Simulation summary

crystal; space group; method; theoretical bandgap energy [eV]
CdGeN2; Pna21; HSE06; 2.3